First-principles data

gaseous MnCl3 | ωB97M-V//PBE0-D3(BJ) | spin multiplicity of the lowest-energy spin state 5